Relaxed structures from a DFT study of these cases:
- the reaction Ni(NMe2)* + Cl* + HNMe2(g) → Ni(NMe2)2* + HCl(g) at the added Ni atom (originally bonded to 4 Cl) on NiCl2(10-14) with one added NiCl2 unit
- the reaction Ni(NMe2)2* → Ni(NMe2)2(g) at the added Ni atom (originally bonded to 4 Cl) on NiCl2(10-14) with one added NiCl2 unit
- the reaction Ni* + 2 Cl* → NiCl2(g) at the added Ni atom (originally bonded to 4 Cl) on NiCl2(10-14) with one added NiCl2 unit
- the reaction Ni* + 2 Cl* + 2 HNMe2(g) → Ni(NMe2)2(g) + 2 HCl(g) at the added Ni atom (originally bonded to 4 Cl) on NiCl2(10-14) with one added NiCl2 unit
- the etch reaction NiCl2(s) + 2 HNMe2(g) → Ni(NMe2)2(g) + 2 HCl(g) of bulk NiCl2 (R-3m)
- the added Ni atom (originally bonded to 4 Cl) carrying 1 NMe2 (the surface has 1 Cl fewer) on NiCl2(10-14) with one added NiCl2 unit
- the added Ni atom (originally bonded to 4 Cl) carrying 2 NMe2 (the surface has 2 Cl fewer) on NiCl2(10-14) with one added NiCl2 unit

They can include metastable forms and reference structures, such as a clean host or a free molecule. Learned potentials proposed many of the starting structures, and made any amorphous part.

A slab (C4Cl48H12N2Ni25, net moment 50 μB), relaxed in r2SCAN+rVV10 with the first 18 atoms held:
91
Lattice="12.4831 0 0 -4.6805 11.5724 0 0 0 30" pbc="T T F"
Cl 9.55 1.821 6
Cl 6.689 3.749 6
Cl 3.828 5.678 6
Cl 0.968 7.607 6
Cl -1.893 9.536 6
Cl 7.73 11.464 6
Cl 4.924 1.132 6.312
Cl 2.064 3.06 6.312
Cl -0.797 4.989 6.312
Cl 8.825 6.918 6.312
Cl 5.965 8.847 6.312
Cl 3.104 10.775 6.312
Ni 7.295 1.563 6.384
Ni 4.435 3.492 6.384
Ni 1.574 5.42 6.384
Ni -1.287 7.349 6.384
Ni 8.336 9.278 6.384
Ni 5.475 11.207 6.384
Ni 4.86 1.043 8.707
Cl 7.228 1.464 8.699
Ni 1.987 2.963 8.741
Cl 4.347 3.381 8.7
Ni -0.859 4.882 8.741
Cl 1.494 5.301 8.705
Cl 6.41 6.446 8.73
Ni 8.767 6.826 8.707
Cl -1.356 7.227 8.7
Cl 3.564 8.372 8.739
Ni 5.915 8.778 8.71
Cl 8.27 9.179 8.699
Cl 0.712 10.289 8.73
Ni 3.059 10.703 8.71
Cl 5.415 11.117 8.703
Cl 2.496 0.643 8.765
Cl -0.358 2.554 8.836
Cl 9.282 4.484 8.764
Cl 4.838 0.973 11.077
Cl 1.961 2.903 11.147
Cl 6.836 4.058 11.108
Ni 9.217 4.438 11.15
Cl -0.905 4.835 11.147
Cl 4.001 5.97 11.144
Ni 6.362 6.389 11.11
Cl 8.71 6.778 11.077
Cl 1.174 7.876 11.144
Ni 3.521 8.309 11.119
Cl 5.864 8.714 11.099
Cl -1.662 9.788 11.108
Ni 0.677 10.222 11.11
Cl 3.018 10.632 11.099
Ni 2.479 0.565 11.15
Ni -0.397 2.497 11.26
Cl 0.128 0.199 11.377
Cl 9.759 2.122 11.377
Ni 6.707 3.97 13.41
Ni -1.696 9.635 13.41
Cl 2.619 0.433 13.514
Cl 9.041 4.518 13.513
Ni 3.925 5.879 13.459
Cl 6.264 6.322 13.535
Ni 1.117 7.772 13.459
Cl 3.469 8.232 13.543
Cl 0.651 10.106 13.535
Cl 7.235 1.779 13.707
Cl 8.558 9.305 13.708
Ni 0.311 -0.001 13.821
Ni 9.502 2.214 13.82
Cl -0.333 2.586 13.801
Cl 4.476 3.692 13.867
Cl 1.694 5.6 13.894
Cl -1.117 7.463 13.866
Cl 5.617 11.419 14.087
Ni 11.266 1.282 15.67
N 0.359 0.218 15.826
H 1.679 1.868 15.843
N 9.689 2.344 15.825
H 10.722 4.187 15.84
H 8.455 0.673 16.199
H 7.077 10.018 16.197
H 2.406 0.346 16.37
C 1.49 0.949 16.399
C 9.942 3.668 16.397
H 9.038 4.289 16.368
C 8.653 1.664 16.607
H 7.713 2.226 16.584
H -3.688 9.915 16.585
C 7.92 10.575 16.607
H 10.25 3.586 17.448
H 1.298 1.203 17.451
H 8.958 1.566 17.659
H 7.712 10.819 17.658

A slab (C4Cl48H12N2Ni25, net moment 50 μB), relaxed in r2SCAN+rVV10 with the first 18 atoms held:
91
Lattice="12.4831 0 0 -4.6805 11.5724 0 0 0 30" pbc="T T F"
Cl 9.55 1.821 6
Cl 6.689 3.749 6
Cl 3.828 5.678 6
Cl 0.968 7.607 6
Cl -1.893 9.536 6
Cl 7.73 11.464 6
Cl 4.924 1.132 6.312
Cl 2.064 3.06 6.312
Cl -0.797 4.989 6.312
Cl 8.825 6.918 6.312
Cl 5.965 8.847 6.312
Cl 3.104 10.775 6.312
Ni 7.295 1.563 6.384
Ni 4.435 3.492 6.384
Ni 1.574 5.42 6.384
Ni -1.287 7.349 6.384
Ni 8.336 9.278 6.384
Ni 5.475 11.207 6.384
Ni 4.867 1.045 8.715
Cl 7.224 1.458 8.702
Ni 2 2.971 8.719
Cl 4.36 3.384 8.7
Ni -0.857 4.9 8.731
Cl 1.5 5.314 8.702
Ni 8.768 6.824 8.72
Cl -1.359 7.242 8.702
Cl 3.556 8.358 8.747
Ni 5.908 8.761 8.714
Cl 8.265 9.169 8.7
Ni 3.048 10.691 8.715
Cl 5.404 11.103 8.702
Cl 2.517 0.639 8.754
Cl -0.35 2.573 8.774
Cl 9.282 4.496 8.773
Cl 6.416 6.429 8.752
Cl 0.696 10.286 8.752
Ni 2.477 0.582 11.143
Cl 4.827 0.978 11.103
Cl 1.971 2.904 11.106
Cl -0.89 4.845 11.127
Ni 6.371 6.37 11.139
Cl 8.72 6.77 11.107
Ni 3.511 8.296 11.129
Cl 5.863 8.695 11.1
Ni 0.655 10.226 11.137
Cl 3.005 10.622 11.101
Cl 0.122 0.162 11.181
Ni -0.396 2.51 11.172
Cl 6.862 4.034 11.171
Ni 9.237 4.433 11.172
Cl 4.007 5.955 11.172
Cl 1.146 7.886 11.174
Cl -1.707 9.813 11.183
Cl 9.749 2.123 11.285
Ni 0.088 0.073 13.496
Ni 6.788 3.952 13.482
Ni 3.946 5.878 13.491
Ni 1.099 7.803 13.494
Cl 3.461 8.232 13.529
Ni -1.746 9.728 13.502
Cl 0.617 10.159 13.547
Cl 2.456 0.508 13.563
Cl -0.36 2.416 13.561
Cl 9.13 4.431 13.563
Cl 6.303 6.32 13.557
Cl 7.312 1.695 13.773
Ni 9.733 2.108 13.766
Cl 5.595 11.272 13.779
Cl 4.549 3.697 13.922
Cl 1.699 5.623 13.919
Cl -1.146 7.547 13.925
Cl 8.487 9.474 13.938
Ni 8.631 0.374 15.495
N 9.656 1.982 15.795
H 11.476 0.939 16.031
H 7.958 3.213 16.034
H 4.791 9.285 16.218
N 3.113 10.536 16.23
H -0.917 2.665 16.428
H 9.496 4.001 16.437
H 1.286 11.54 16.425
C 10.931 1.772 16.477
C 8.941 3.056 16.481
H 3.252 8.457 16.505
H 1.185 9.782 16.589
C 3.822 9.377 16.711
C 1.804 10.663 16.819
H 10.764 1.534 17.535
H 8.793 2.803 17.539
H 3.981 9.416 17.8
H 1.85 10.743 17.916

A slab (C4Cl48H12N2Ni25, net moment 50 μB), relaxed in r2SCAN+rVV10 with the first 18 atoms held:
91
Lattice="12.4831 0 0 -4.6805 11.5724 0 0 0 30" pbc="T T F"
Cl 9.55 1.821 6
Cl 6.689 3.749 6
Cl 3.828 5.678 6
Cl 0.968 7.607 6
Cl -1.893 9.536 6
Cl 7.73 11.464 6
Cl 4.924 1.132 6.312
Cl 2.064 3.06 6.312
Cl -0.797 4.989 6.312
Cl 8.825 6.918 6.312
Cl 5.965 8.847 6.312
Cl 3.104 10.775 6.312
Ni 7.295 1.563 6.384
Ni 4.435 3.492 6.384
Ni 1.574 5.42 6.384
Ni -1.287 7.349 6.384
Ni 8.336 9.278 6.384
Ni 5.475 11.207 6.384
Ni 4.866 1.046 8.715
Cl 7.225 1.459 8.702
Ni 1.999 2.971 8.72
Cl 4.361 3.384 8.7
Ni -0.857 4.9 8.73
Cl 1.501 5.313 8.702
Ni 8.768 6.825 8.72
Cl -1.359 7.242 8.702
Cl 3.555 8.36 8.746
Ni 5.908 8.762 8.713
Cl 8.266 9.171 8.7
Ni 3.047 10.692 8.715
Cl 5.405 11.104 8.703
Cl 2.514 0.641 8.757
Cl -0.352 2.573 8.774
Cl 9.281 4.497 8.772
Cl 6.416 6.43 8.751
Cl 0.694 10.289 8.752
Ni 2.477 0.582 11.144
Cl 4.824 0.981 11.104
Cl 1.968 2.906 11.107
Cl -0.894 4.847 11.126
Ni 6.371 6.37 11.138
Cl 8.718 6.772 11.106
Ni 3.51 8.295 11.127
Cl 5.861 8.696 11.1
Ni 0.656 10.227 11.138
Cl 3.002 10.624 11.101
Cl 0.125 0.158 11.187
Ni -0.395 2.509 11.172
Cl 6.866 4.034 11.168
Ni 9.237 4.433 11.171
Cl 4.011 5.952 11.168
Cl 1.149 7.884 11.173
Cl -1.702 9.81 11.185
Cl 9.752 2.12 11.286
Ni 0.089 0.072 13.502
Ni 6.791 3.947 13.477
Ni 3.948 5.874 13.486
Ni 1.102 7.802 13.492
Cl 3.463 8.23 13.524
Ni -1.744 9.728 13.504
Cl 0.621 10.158 13.549
Cl 2.458 0.508 13.564
Cl -0.36 2.415 13.56
Cl 9.132 4.432 13.561
Cl 6.303 6.316 13.557
Cl 7.323 1.696 13.772
Ni 9.734 2.109 13.767
Cl 5.594 11.265 13.79
Cl 4.55 3.691 13.913
Cl 1.701 5.621 13.915
Cl -1.144 7.547 13.923
Cl 8.491 9.473 13.944
Ni 8.663 0.36 15.514
N 9.667 1.982 15.796
H 11.495 0.953 16.032
H 7.96 3.2 16.036
H 4.837 9.233 16.184
N 3.173 10.499 16.233
H -0.907 2.683 16.419
H 9.492 4.001 16.438
C 10.947 1.786 16.475
C 8.945 3.051 16.482
H 3.293 8.415 16.481
H 1.359 11.521 16.464
H 1.237 9.761 16.59
C 3.874 9.326 16.689
C 1.869 10.629 16.835
H 10.784 1.552 17.535
H 8.799 2.797 17.54
H 4.047 9.353 17.776
H 1.923 10.685 17.933

A slab (C4Cl48H12N2Ni25, net moment 50 μB), relaxed in r2SCAN+rVV10 with the first 18 atoms held:
91
Lattice="12.4831 0 0 -4.6805 11.5724 0 0 0 30" pbc="T T F"
Cl 9.55 1.821 6
Cl 6.689 3.749 6
Cl 3.828 5.678 6
Cl 0.968 7.607 6
Cl -1.893 9.536 6
Cl 7.73 11.464 6
Cl 4.924 1.132 6.312
Cl 2.064 3.06 6.312
Cl -0.797 4.989 6.312
Cl 8.825 6.918 6.312
Cl 5.965 8.847 6.312
Cl 3.104 10.775 6.312
Ni 7.295 1.563 6.384
Ni 4.435 3.492 6.384
Ni 1.574 5.42 6.384
Ni -1.287 7.349 6.384
Ni 8.336 9.278 6.384
Ni 5.475 11.207 6.384
Ni 4.862 1.043 8.71
Cl 7.227 1.465 8.7
Ni 1.988 2.964 8.742
Cl 4.349 3.38 8.701
Ni -0.859 4.884 8.742
Cl 1.493 5.301 8.707
Cl 6.411 6.448 8.732
Ni 8.767 6.826 8.709
Cl -1.357 7.229 8.701
Cl 3.564 8.372 8.742
Ni 5.914 8.777 8.713
Cl 8.269 9.176 8.701
Cl 0.713 10.29 8.734
Ni 3.059 10.702 8.713
Cl 5.416 11.114 8.704
Cl 2.499 0.644 8.766
Cl -0.358 2.555 8.842
Cl 9.283 4.488 8.766
Cl 4.84 0.974 11.082
Cl 1.962 2.9 11.149
Cl 6.837 4.062 11.113
Cl -0.907 4.836 11.15
Cl 4.002 5.971 11.149
Ni 6.363 6.391 11.116
Cl 8.709 6.78 11.083
Cl 1.174 7.878 11.146
Ni 3.522 8.311 11.123
Cl 5.865 8.712 11.106
Cl -1.662 9.791 11.11
Ni 0.679 10.224 11.114
Cl 3.021 10.633 11.105
Ni 2.479 0.566 11.153
Ni 9.217 4.441 11.157
Ni -0.4 2.496 11.259
Cl 0.128 0.197 11.377
Cl 9.752 2.126 11.379
Ni 6.707 3.973 13.417
Ni -1.696 9.636 13.412
Cl 2.617 0.433 13.516
Cl 9.04 4.521 13.522
Ni 3.924 5.878 13.463
Cl 6.263 6.323 13.544
Ni 1.116 7.774 13.464
Cl 3.467 8.232 13.547
Cl 0.652 10.107 13.538
Cl 7.238 1.782 13.711
Cl 8.557 9.305 13.707
Ni 9.503 2.213 13.825
Cl -0.347 2.578 13.797
Ni -4.375 11.569 13.824
Cl 4.476 3.691 13.869
Cl 1.691 5.601 13.894
Cl -1.116 7.465 13.869
Cl 5.614 11.413 14.095
Ni 11.261 1.276 15.679
N 0.356 0.214 15.829
H 1.672 1.87 15.841
N 9.686 2.341 15.832
H 10.726 4.181 15.846
H 8.445 0.676 16.208
H 7.082 10.012 16.208
H 2.405 0.35 16.365
C 1.488 0.95 16.398
C 9.943 3.665 16.402
H 9.042 4.291 16.37
C 8.644 1.669 16.612
H 7.705 2.234 16.579
H -3.679 9.911 16.575
C 7.928 10.569 16.61
H 1.3 1.203 17.45
H 10.248 3.584 17.454
H 8.942 1.576 17.665
H 7.733 10.81 17.663
